{"compound": "Ge1 Pd4 Si3", "space_group": "R3, no. 146", "method": "revPBE", "remark": "doubtful: the average over energy may be far from the value at the Fermi level itself, and can even change the other way", "density of states within about 0.4 eV of the Fermi level [states/eV per atom]": 0.375}